{"formula": "monoclinic Mo₂S₃Se", "sg": "P2₁/m", "case": "uniaxially strained by +1% along [010]", "xc": "PBE+D3(BJ)", "hole eff. mass (directional harmonic avg.) [mₑ]": 0.775, "energy relative to the unstrained structure [meV/atom]": 1.010, "uniaxial stress (tension positive) [GPa]": 1.962}
{"formula": "MgCdSn2O6", "sg": "R3", "case": "+2% biaxial strain in the (0001) plane, other dimensions held", "xc": "PBE", "hole eff. mass (directional harmonic avg.) [mₑ]": 2.320}
{"formula": "rhombohedral magnesium oxide MgO", "sg": "R-3m", "case": "+1.5% (0001) biaxial strain", "xc": "PBE", "remark": "doubtful", "hole eff. mass (directional harmonic avg.) [mₑ]": 1.285}
{"formula": "ScInAl2O6", "sg": "R3", "case": "+2% biaxial strain in the (10-10) plane, other dimensions held", "xc": "PBEsol", "remark": "doubtful", "hole eff. mass (directional harmonic avg.) [mₑ]": 2.101, "energy relative to the unstrained structure [meV/atom]": 9.225}
{"formula": "4H-SiC", "experiment": "hole mass = 1 m_e (4H, density-of-states)", "xc": "r²SCAN", "hole eff. mass (directional harmonic avg.) [mₑ]": 0.599}
{"formula": "1T-SnSe₂", "sg": "P-3m1", "case": "+1.8% shear deformation between [1-100] and [0001]", "xc": "LDA", "remark": "doubtful", "hole eff. mass (directional harmonic avg.) [mₑ]": 0.958}
{"formula": "CdTeMoO₆", "case": "two-dimensional crystal, under an in-plane biaxial strain of +0.5%", "xc": "LDA", "remark": "doubtful", "hole eff. mass (directional harmonic avg.) [mₑ]": 2.475}
{"formula": "monoclinic barium yttrium copper sulfide Ba₂YCu₅S₆", "sg": "C2/m", "case": "-0.75% (100) biaxial strain", "xc": "PBE", "hole eff. mass (directional harmonic avg.) [mₑ]": 0.718, "energy relative to the unstrained structure [meV/atom]": 0.925, "mean in-plane stress (negative in compression) [GPa]": -0.881}
{"formula": "monoclinic SnSiO₄", "sg": "P2", "xc": "PBEsol", "remark": "doubtful", "hole eff. mass (directional harmonic avg.) [mₑ]": 5.091}
{"formula": "MgCdZn2S4", "sg": "P3m1", "case": "-0.75% uniaxial strain along [11-20]", "xc": "PBE+D3(BJ)", "hole eff. mass (directional harmonic avg.) [mₑ]": 0.550, "energy relative to the unstrained structure [meV/atom]": 0.209, "uniaxial stress (tension positive) [GPa]": -0.418}
{"formula": "tetragonal aluminum gallium phosphide AlGaP₂", "sg": "P-4m2", "case": "-2% (001) biaxial strain", "xc": "PBEsol", "hole eff. mass (directional harmonic avg.) [mₑ]": 0.286, "energy relative to the unstrained structure [meV/atom]": 7.211, "mean in-plane stress (negative in compression) [GPa]": -2.847}
{"formula": "Sc2MgCdAl2O8", "sg": "Pm", "xc": "PBE", "remark": "doubtful", "hole eff. mass (directional harmonic avg.) [mₑ]": 1.669}
{"formula": "tetragonal ZnSO₄", "sg": "I-4", "xc": "PBE", "remark": "doubtful", "hole eff. mass (directional harmonic avg.) [mₑ]": 3.456}
{"formula": "trigonal KAuSeO₆", "sg": "P312", "xc": "PBEsol+D3", "hole eff. mass (directional harmonic avg.) [mₑ]": 3.242}
{"formula": "monoclinic scandium gallium aluminum oxide Sc₂GaAlO₆", "sg": "Cm", "case": "at a pressure of 2.5 GPa", "xc": "WC", "remark": "doubtful", "hole eff. mass (directional harmonic avg.) [mₑ]": 2.738}
{"formula": "monoclinic SnSi₃O₈", "sg": "C2/m", "xc": "PBE", "hole eff. mass (directional harmonic avg.) [mₑ]": 1.374}
{"formula": "hexagonal CdTe", "experiment": "CdTe (zincblende, F-43m): hole mass = 0.66 m_e (77 K)", "xc": "r²SCAN", "hole eff. mass (directional harmonic avg.) [mₑ]": 0.253}
{"formula": "cubic cesium fluoride CsF", "sg": "Fm-3m", "case": "same cell size and shape as TlF", "xc": "r²SCAN", "hole eff. mass (directional harmonic avg.) [mₑ]": 1.272}
{"formula": "monoclinic scandium aluminum nitride ScAl₃N₄", "sg": "Cm", "xc": "r²SCAN", "hole eff. mass (directional harmonic avg.) [mₑ]": 2.740}
{"formula": "tetragonal InGa₂B₂As₅", "sg": "I-4m2", "xc": "LAK", "hole eff. mass (directional harmonic avg.) [mₑ]": 0.150}
{"formula": "rhombohedral magnesium zinc oxide MgZn₃O₄", "sg": "R3m", "xc": "PBEsol", "hole eff. mass (directional harmonic avg.) [mₑ]": 0.567}
{"formula": "trigonal cadmium zinc oxide CdZn₅O₆", "sg": "P3m1", "case": "+1% (0001) biaxial strain", "xc": "PBE", "remark": "doubtful: the gap is so narrow that the bands may be inverted", "hole eff. mass (directional harmonic avg.) [mₑ]": 0.317}
{"formula": "rhombohedral bismuth telluride Bi₂Te₃", "sg": "R-3m", "case": "+1.5% biaxial strain in (0001), no Poisson relaxation", "experiment": "unstrained Bi2Te3 (R-3m): hole mass = 0.21 m_e (300 K)", "xc": "MS2", "remark": "doubtful: the gap is so narrow that the bands may be inverted", "hole eff. mass (directional harmonic avg.) [mₑ]": 0.070}
{"formula": "Ga3Al5As8", "sg": "P3m1", "case": "+2.4% biaxial strain in the (11-20) plane", "xc": "PBE", "hole eff. mass (directional harmonic avg.) [mₑ]": 0.120, "energy relative to the unstrained structure [meV/atom]": 11.55, "mean in-plane stress (negative in compression) [GPa]": 3.189}